First-principles data

Compound; Symmetry; Functional; Result
Sr4Ca3Zn2; C2/m; DFT (r2SCAN); bulk modulus 17 GPa
Cr2MnO8Sb; #65; r²SCAN+U; "unscreened Drude ħω_p 1.04 eV; lowest principal unscreened plasma frequency 0.63 eV; lowest plasmon energy ħω_pl 0.75 eV; width of the transparency window above the plasmon 0.00 eV; percentage of solar radiation absorbed by an opaque slab 80 %; T_lum (film thickness 10 nm) 83 %"
Ca2Ni3PdSb4; #115; DFT (r2SCAN); electronic density of states at the Fermi level N(E_F) 0.51 per eV per atom
C4CaFe3O12; #146; r²SCAN+U; "electron eff. mass (ab plane) 7.0 m0; electron effective mass along [001] 9.3 m0"
LaMg2NiSr; #123; DFT (r2SCAN); "number of 5d electrons per lanthanum atom in filled states 3.1; mean energy of the filled lanthanum 5d states measured from the Fermi level -1.75 eV; number of 4f electrons per lanthanum atom in filled states 0.2; mean energy of the filled lanthanum 4f states measured from the Fermi level -1.53 eV; number of 3d electrons per nickel atom in filled states 9.0; mean energy of the filled nickel 3d states measured from the Fermi level -2.26 eV"
AlGa2Ti3; #65; DFT (r2SCAN); cell volume per atom 15.6 Å³ per atom
CrGaV4; #12; DFT (r2SCAN); E_f -0.07 eV atom⁻¹
Rb2TlAcF8; P2/m; r²SCAN shifted to the HSE06 gap; "long-wavelength limit of the optical refractive index n_∞ 1.53; electronic part of the relative permittivity (ε_el) 2.35; real refractive index (589 nm) 1.55; birefringence in the long-wavelength limit 0.042; optical anisotropy Δn (589 nm) 0.045; Abbe number (ν_d) 54"